Computed values

Formula  Space group  Case  Method  Electron affinity [eV]
(11-20) 2H-aluminum phosphide surface  -  3.9 Å thick layer  LDA  3.79
(001) tetragonal barium peroxide surface  No. 139  13.5 Å thick layer  LAK  1.77